Simulation summary

With rVV10, we obtain for ordered Cd0.5Hg0.5Te (P21/c) a harmonic average of the effective mass of holes over crystal directions of 0.229 m_e. Calculations on a neutral Hf-site vacancy (VHf) in HfAuAg (P4/nmm) (24-atom cell, chemical potentials of the pure elements) with PET-OMat-S (machine-learned potential) yield a formation energy E_f of 3.04 eV. Calculations on the (1 0 0) surface plane of IrRh3 (I4/mmm) (7.6 Å slab) with r²SCAN+SOC yield a density of states within about 0.2 eV of the Fermi energy of 1.762 states/eV per atom. With r2SCAN, we obtain for substitutional Hg on the Cd site (HgCd) in wurtzite-stannite Cu2CdSiSe4 (1/4 substitution) a substitutional energy of 0.98 eV. Calculations on the (1 1 0) surface plane of CaLa2Zn (P4mm) (10.3 Å slab) with r2SCAN yield an average nearest-neighbor distance ⟨dNN⟩ of 3.129 Å, a z_max − z_min of the slab's atomic positions of 7.893 Å and a minimum atomic pair distance r_min of 3.052 Å. Calculations on beta-MnSe with HSE03 yield a largest atomic spin magnetic moment of 4.551 μ_B. Calculations on Ca2Pb3As3O12Br (P63/m) with PBEsol yield a ⟨ε∞⟩ of 4.408, a zero-frequency electronic refractive index (directional average) of 2.099 and a birefringence (ne − no) of 0.041. With LDA, we obtain for Ti2AlO5 (Cmcm) a density of states within about 0.4 eV of the Fermi energy of 0.454 states/eV per atom. With PBEsol, we obtain for Au8Ag3Al2 (Cmmm) a lowest zone-center optical phonon frequency (negative if imaginary) of 31.09 cm-1. With PBEsol, we obtain for substitutional Al on the Co site (AlCo) in a sheet of CoPtSe4 (1/6 substitution) an electron work function of 5.51 eV. With GW (G0W0 from r²SCAN), we obtain for K2SnBr4 (C2/m) a calculated Eg (direct) of 4.228 eV. Calculations on a neutral Cu interstitial defect (Cu_i) in Pt2S2SeTe (Cm) (36-atom cell, chemical potentials of the pure elements) with rev-vdW-DF2 (remark: doubtful: it includes the strain energy of another functional's geometry) yield a formation energy E_f of 1.33 eV. Calculations on the (1 1 0) surface plane of W4Rh5Zn (P4/mmm) (7.8 Å slab) with PBEsol (remark: doubtful) yield a density of states within about 0.2 eV of the Fermi energy of 0.974 states/eV per atom. With WC, we obtain for the (0 1 0) surface plane of Ca2ZrO4 (Pbam) (14.7 Å slab) a calculated Eg (direct) of 3.691 eV. Calculations on the (1 0 0) surface plane of HfTiZnGa (I-4m2) (4.1 Å slab) with r2SCAN yield a surface energy per unit area of 1.78 J/m². With r2SCAN, we obtain for Fe3Ga2 (R-3m) an a of 5.002 Å, a c of 18.95 Å, a ρ_calc of 7.449 g cm⁻³, an average nearest-neighbor distance ⟨dNN⟩ of 2.491 Å and a minimum atomic pair distance r_min of 2.477 Å.